First-principles data

| Crystal | Space group | Case | Method | Remark | Result |
|---|---|---|---|---|---|
| MnPt2Se6 | C2/m | - | HSEsol | - | theoretical band gap 0.0 eV |
| CsIBr2 (cesium dibromoiodide) | R-3m | - | DFT-HSE06 | - | volume 43 Å³/atom |
| LaTa6Sn6 | P6/mmm | Vac_Ta^{0} defect, cell size N_atoms = 26 | DFT-PBEsol | - | density of states within about 0.4 eV of the Fermi level 0.521 states/eV per atom |
| Au5Ag2In3 | C2/c | (001) surface, 7.7 Å film | DFT-r2SCAN | - | work function 4.5 eV |
| Ta3Pt4 | I4/mmm | - | DFT-r2SCAN | - | energy of formation -0.7 eV/atom |
| MnFeB3 (001) surface | Cmcm | 10.3 Å slab | DFT-HSE06 | doubtful: it includes the strain energy of another functional's geometry | surface energy 2.5 J/m2 |
| Ba4Te3Se | Im-3m | - | MS-PBEl | - | energy of formation -1.8 eV/atom |
| YAu2In | - | thin (11-20)-oriented layer, ~9 Å thick, indexed on the ordered crystal's axes, outermost Au replaced by Pt | DFT-HSE06 | - | work function 3.9 eV |
| InGa2Te2Se | Cm | two-dimensional (2D) nanosheet, 1-layer | rev-vdW-DF2 | - | mean electron mass 0.29 m_e |
| Co5Al (10-10) surface | P-62m | 7.4 Å slab | DFT-r2SCAN | - | density of states within about 0.2 eV of the Fermi level 0.786 states/eV per atom; spin polarisation near the Fermi level -62.77 %; largest spin moment on one atom 1.953 μB |
| Au3Ag4 | Immm | - | DFT-PBEsol | - | theoretical band gap 0.0 eV |
| Mg2ScZn9 | C2/m | neutral B interstitial, 36-atom cell, from the pure elements | DFT-r2SCAN | - | defect formation energy 2.3 eV |
| Ge3Si2C (11-20) surface | P3m1 | 7.3 Å slab | DFT-PBEsol | - | surface energy 0.6 J/m2 |
| LaHf2Pd9 | P4/mmm | substitutional vanadium on the hafnium site, 1 out of 4 | PET-OMat-S (machine-learned potential) | - | substitution energy 2.7 eV |
| MgSc3Au2 | Pmc2_1 | Pb_Mg defect, 1 out of 4 | LAK | doubtful: it includes the strain energy of another functional's geometry | substitution energy 0.4 eV |
| Y3GaN | Cmcm | - | DFT-r2SCAN | - | density of states within about 0.4 eV of the Fermi level 0.630 states/eV per atom |
| Bi3AsTe3 (010) surface | P2_1/m | 8.6 Å slab | DFT-HSE06 | - | theoretical smallest direct gap 0.440 eV |
| PdNiF2 | R-3m | - | r²SCAN-L | - | net moment 0.5 μB/atom |
| La2PoH4 | R-3m | neutral La interstitial, 49-atom cell | r²SCAN+rVV10 | - | theoretical widest gap near the Fermi level 0.748 eV; theoretical gap between filled and empty levels 0.000 eV |
| EuCdPb (11-20) surface | P6_3mc | 10.0 Å slab | DFT-HSE06 | doubtful | density of states within about 0.2 eV of the Fermi level 0.161 states/eV per atom |
| In5As3S3 | Pm | Sn substituting for In (next to 4 As), 1 in 15 | r²SCAN+D3(BJ) | doubtful: it includes the strain energy of another functional's geometry | substitution energy 1.3 eV |
| Sr2CuNi3Sb4 | C222 | Ag_Ni defect (5-fold site), 1 out of 9 | PET-OMat-S (machine-learned potential) | - | substitution energy 0.5 eV |
| TlCuSe | P4/nmm | two-dimensional (2D) nanosheet, 1-layer | rev-vdW-DF2 | doubtful: two programs disagree under rev-vdW-DF2 | theoretical smallest direct gap 0.714 eV |
| B7P4AsSb2 | Cm | Li_i^{0} defect, 42-atom simulation cell, with respect to the elemental phases | r²SCAN+D3(BJ) | doubtful: it includes the strain energy of another functional's geometry | defect formation energy 1.3 eV |